Calculated properties

crystal; case; theory; remark; quadrupole coupling C_Q of ⁷¹Ga [MHz]
InGaZnO4 in the amorphous phase; "Ga atom (bonded to 5 O; 3.49 Å from the defect) at interstitial H (charge -1; as a hydroxyl; nearest metals Zn at 2.2 Å, Zn at 2.3 Å, Ga at 2.4 Å, In at 2.7 Å and In at 3.0 Å)"; LAK on r²SCAN geometries; "such values missed their lab check; a learned potential made the glass; it may ionize in a larger cell; metals trap two of the electrons, and in HSE06 such forms are almost never as stable as charge +1; includes a lasting rearrangement of the glass"; 15.6